First-principles data

W3ZrS4Se4 (space group #187)
functional: GFN1-xTB (tight binding)
remark: doubtful: it relaxed to a cell whose proportions differ from the given one's by over 8%
mean atomic volume: 19.0 Å^3/atom